Simulation summary

As measured, AlPO4 (phase not stated) has a refractive index of 1.5243 (single crystal, at 600 nm, in the basal plane, 298 K).
Q: What does r2SCAN give for monoclinic AlPO4 (space group P21)?
A: The refractive index n for polarisation along θ = 72° from z, φ = 180° from x is 1.446, the refractive index n for polarisation along θ = 18° from z, φ = 0° from x is 1.447 and the n_b is 1.449.

Q: What does r2SCAN + SOC give for monoclinic ZnCd2Te3 (space group Cc)?
A: The electrical conductivity per relaxation time σ/τ of the undoped material at 600 K is 6.3e-05 ×10¹⁸ per Ω m s and the electrical conductivity per relaxation time σ/τ of the undoped material at 900 K is 0.0043 ×10¹⁸ per Ω m s.

Q: What does r2SCAN give for cubic Ta2Ga2Cu3CaO12 (space group Pn-3) (at T = 600 K)?
A: The phonon frequency below which 50% of the heat is carried is 63 cm⁻¹ and the phonon frequency below which 90% of the heat is carried is 172 cm⁻¹.

Task: estimate the HSE06 result for orthorhombic Sm3NS3 (space group Pnma).
Answer: electronic part of the relative permittivity (ε_el) 6.19, refractive index 2.49, linear birefringence 0.048, reflectivity below the band gap 0.182 and electronic dipole polarizability 23.7 Å³ per formula unit

Q: What does r2SCAN+rVV10 give for tetragonal WCu2S4 (space group P-42m) (at T = 600 K)?
A: The median speed of heat-carrying phonons along the highest-κ direction is 2.1 km s⁻¹ and the median phonon scattering time for heat-carrying modes in the direction of best heat conduction is 9.4 ps.

Q: What does r2SCAN + SOC give for mobile electrons in monoclinic LaAs2P (space group Pm) (remark: The undoped crystal's own electrons and holes change the coefficient by 10 μV/K or more up to 10¹⁹ per cm³ at 300 K, up to 10²⁰ at 600 K and up to 10²⁰ at 900 K, and the second set's often at heavier doping and lower temperature too. Those values hang on the overlap, and on giving electrons and holes the same relaxation time. r2SCAN can close a real gap. HSE06 gives these bands no gap)?
A: The Seebeck coefficient at room temperature and a carrier concentration of 1e+18 cm⁻³ is -23 uV/K, the Seebeck coefficient at room temperature and a carrier concentration of 1e+19 cm⁻³ is -84 uV/K and the Seebeck coefficient at room temperature and a carrier concentration of 1e+20 cm⁻³ is -47 uV/K.

Q: What does r2SCAN give for BiMg2InO6 (space group R3)?
A: The Fröhlich α for holes is 3.6 and the Frohlich parameter (electron) is 1.1.

Q: What does r2SCAN+U give for monoclinic Mo2CaBa3O9 (space group C2)?
A: The largest phonon frequency in the Brillouin zone is 809 cm⁻¹, the average phonon frequency is 296 cm⁻¹, the Debye characteristic temperature from the first moment of the phonon spectrum is 568 K, the largest gap in the phonon spectrum is 52 cm⁻¹, the E_ZPE is 55.1 meV atom⁻¹ and the c_V(298 K) is 0.389 J/g·K.